Task: estimate the PBEsol result for monoclinic WMo₂Ge₂Si₄ in C2/m.
Answer: ΔHf -0.41 eV per atom

Task: estimate the HSE06 result for hexagonal AuZnAs in P6₃mc (remark: doubtful: it includes the strain energy of another functional's geometry).
Answer: ΔHf -0.12 eV per atom

Task: estimate the r2SCAN result for tetragonal Hf₂ZrTiO₈ in P4̄2m.
Answer: ΔHf -3.72 eV per atom

Q: What does r2SCAN+D3(BJ) give for orthorhombic Sc₄W₃S in Cmmm?
A: The ΔHf is 0.30 eV per atom.

Q: What does r2SCAN give for tetragonal RePd₅Si in P4/mmm?
A: The ΔHf is -0.14 eV per atom.

Task: estimate the SCAN result for rhombohedral BaScB₂O₆ in R3̄ (remark: doubtful: it includes the strain energy of another functional's geometry).
Answer: ΔHf -3.00 eV per atom

Task: estimate the HSE06 result for tetragonal CaPt₃B in P4mm.
Answer: ΔHf -0.79 eV per atom

Q: What does vdW-DF-cx give for Tl2AsGeH in P21/m (remark: doubtful: it includes the strain energy of another functional's geometry)?
A: The ΔHf is 0.10 eV per atom.